crystal  symmetry  method  Debye temperature from elastic constants [K]
Tl2YLaTe2S2  P2/m, no. 10  PET-MAD-S 1.6 (machine-learned potential)  184.7
Li2Au2TiS4  I-42m  DFT-PBEsol  208.8
Ga2NiFe5  I4/mmm, no. 139  PET-OMat-S (machine-learned potential)  389.5
BiRb2CsF6  R3, no. 146  PBEsol+D3  158.7
Ba2Ru4Ge2AsP  Amm2  PET-OMAD-S (machine-learned potential)  306.5
Pb2Hf  Cmcm, no. 63  DFT-PBEsol  170.0
GaZr2C  R-3m, no. 166  DFT-PBEsol  458.1
Zr3Au6Fe2Co  C2/m  DFT-HSE06  292.5